DFT (r2SCAN) run on cubic BaCaZr2O6 in Fm-3m finished: ΔE_f = -3.49 eV/atom
DFT (r2SCAN) run on cubic Li2AuSb in F-43m finished: ΔE_f = -0.59 eV/atom
DFT (PBE) run on tetragonal MgCoCu2 in P-42m finished: ΔE_f = 0.12 eV/atom
TPSS run on rhombohedral Fe4O3S3 in R32 (remark: not the ground state; doubtful: it includes the strain energy of another functional's geometry) finished: ΔE_f = -0.63 eV/atom